Simulation summary

Formula; Space group; Case; Functional; Remark; Result
cubic Co₂AlSi; Fm3̄m; biaxial ε_∥ = -0.8%, (110) plane; DFT-PBEsol; -; "density of states within about 0.2 eV of the Fermi level 0.376 states/eV per atom; mean Fermi velocity 4.734 10⁵ m/s; spin polarisation near the Fermi level 32.28 %; largest spin moment on one atom 0.589 μB; energy relative to the unstrained cell 1.898 meV/atom; mean in-plane stress, positive in tension -3.549 GPa"
tetragonal Sr₂GaO₄; I4/mmm; lattice parameters set to Sr₂AlO₄ values; DFT-PBEsol; doubtful: the average over energy may be far from the value at the Fermi level itself, and can even change the other way; density of states within about 0.2 eV of the Fermi level 1.329 states/eV per atom
rhombohedral NbTe₂; R3m; -; DFT (LDA); -; "density of states within about 0.2 eV of the Fermi level 0.901 states/eV per atom; mean Fermi velocity 2.531 10⁵ m/s"
Ti2CuAl3; Cmmm; -; DFT-PBEsol; -; "density of states within about 0.2 eV of the Fermi level 0.547 states/eV per atom; shear modulus (Hill average) 78.59 GPa; Young's modulus (Hill average) 194.4 GPa; Drude plasma energy (mean over directions) 3.444 eV; resistivity times mean free path, ρλ (mean over directions) 16.45 10⁻¹⁶ Ω m²; Poisson's ratio (Hill average) 0.237"
monoclinic TaAu₅; C2/m; -; DFT (LDA); -; density of states within about 0.2 eV of the Fermi level 0.397 states/eV per atom
tetragonal Mo₄Cu; I4/m; -; r2SCAN+SOC; -; density of states within about 0.2 eV of the Fermi level 0.800 states/eV per atom
cubic NiIn₂; Fm3̄m; lattice parameters set to AuIn₂ values; DFT-HSE06; -; "density of states within about 0.2 eV of the Fermi level 0.428 states/eV per atom; spin polarisation near the Fermi level -4.63 %; largest spin moment on one atom 0.144 μB"
trigonal Ta₂ZrCN₂; P3m1; -; TPSS; -; density of states within about 0.2 eV of the Fermi level 0.396 states/eV per atom
cubic CsInBr₃; Fm3̄m; lattice parameters set to CsInCl₃ values; AM05; -; density of states within about 0.2 eV of the Fermi level 0.187 states/eV per atom
hexagonal Nb₄C₂PS; P6̄m2; -; DFT-PBEsol; -; "density of states within about 0.2 eV of the Fermi level 0.411 states/eV per atom; shear modulus (Hill average) 126.5 GPa; Young's modulus (Hill average) 320.1 GPa; elastic constant C11 366.9 GPa; elastic constant C12 110.8 GPa; elastic constant C13 184.4 GPa"
trigonal TiWS₂Te₂; P3m1; -; r2SCAN+D3(BJ); -; density of states within about 0.2 eV of the Fermi level 0.277 states/eV per atom
tetragonal TaNi₆In; P4/mmm; -; BEEF-vdW; -; density of states within about 0.2 eV of the Fermi level 0.191 states/eV per atom
fluorite-type PtAl2; Fm-3m; +1.2% uniaxial strain along [111]; TPSS; -; "density of states within about 0.2 eV of the Fermi level 0.393 states/eV per atom; mean Fermi velocity 9.986 10⁵ m/s; energy relative to the unstrained cell 1.044 meV/atom; uniaxial stress, positive in tension 1.569 GPa"
orthorhombic ordered Hf₂.₅Zr₀.₅GaN; Amm2; lattice parameters set to ZrV₅Ga₂N₂ values; DFT-HSE06; -; density of states within about 0.2 eV of the Fermi level 0.435 states/eV per atom
rhombohedral CaRuPb₂O₆; R3̄; -; DFT-r2SCAN; -; "density of states within about 0.2 eV of the Fermi level 0.203 states/eV per atom; spin polarisation near the Fermi level 97.68 %; largest spin moment on one atom 1.341 μB"
tetragonal MgPt₆Ga; P4/mmm; -; DFT (LDA); -; density of states within about 0.2 eV of the Fermi level 0.655 states/eV per atom
tetragonal InP; I4/m; external pressure of 1 GPa; DFT-PBEsol; -; density of states within about 0.2 eV of the Fermi level 0.393 states/eV per atom
tetragonal Y₂SiSe; P4/mmm; -; PBEsol+SOC; -; "density of states within about 0.2 eV of the Fermi level 0.218 states/eV per atom; mean Fermi velocity 5.381 10⁵ m/s"
tetragonal LaIrGe₃; I4mm; -; DFT-PBEsol; -; density of states within about 0.2 eV of the Fermi level 0.296 states/eV per atom
tetragonal Pd₄Se; P4̄2₁c; uniaxial strain ε = +1.2% along [001]; LAK; -; density of states within about 0.2 eV of the Fermi level 0.461 states/eV per atom
orthorhombic PdNi₂AgSn₂; Cmmm; -; DFT-r2SCAN; -; density of states within about 0.2 eV of the Fermi level 0.486 states/eV per atom
cubic NbMn₄In; F4̄3m; -; DFT-PBEsol; -; "density of states within about 0.2 eV of the Fermi level 1.100 states/eV per atom; spin polarisation near the Fermi level 40.81 %; shear modulus (Hill average) 84.76 GPa; Young's modulus (Hill average) 225.3 GPa; elastic constant C11 327.8 GPa; elastic constant C12 165.9 GPa"
tetragonal Mo₃Ru; P4/mmm; lattice parameters set to Ta₃Ru values; DFT-r2SCAN; -; "density of states within about 0.2 eV of the Fermi level 1.253 states/eV per atom; mean Fermi velocity 3.237 10⁵ m/s; Drude plasma energy (mean over directions) 6.023 eV; Drude plasma energy (in the basal plane) 6.329 eV; Drude plasma energy (along c) 5.361 eV; resistivity times mean free path, ρλ (mean over directions) 5.863 10⁻¹⁶ Ω m²"
MoSi2-type Zr2Pd; I4/mmm; +4.5% shear strain between [110] and [001]; r2SCAN+SOC; -; "density of states within about 0.2 eV of the Fermi level 0.642 states/eV per atom; mean Fermi velocity 4.497 10⁵ m/s; energy relative to the unstrained cell 7.664 meV/atom; shear stress 2.787 GPa"